compound & symmetry & case & method & net magnetic moment [μB per atom] \\
\hline
CoAgCu2 & C2/m & +3% biaxial strain in the (001) plane, other dimensions held & DFT-PBE & 0.4 \\